DFT results

| compound | system | functional | remark | Cu 2p3/2 binding energy (referenced to the Fermi level, calibrated to one measured line) [eV] | binding energy offset of the copper 2p3/2 photoemission peak from the substrate's own peak [eV] | initial-state term of ΔE$_{B}$(Cu 2p3/2) relative to the substrate line [eV] | Cu 2p3/2 final-state shift vs. the substrate line [eV] |
|---|---|---|---|---|---|---|---|
| adsorbate-free Cu (111) facet | Cu atom (in C10H14CuO4; bonded to 2 O and C, and to 3 Cu of the surface) of the adsorbed product of the step Cu(acac)2 → Cu(acac)* + acac*, adsorption density 1.14 nm⁻² | r2SCAN ΔSCF on r2SCAN+rVV10 geometries | its lab check passed, but had no case like this; the product may have lower forms; less sure for a transition metal in a compound | 931.87 | -0.93 | -1.16 | 0.23 |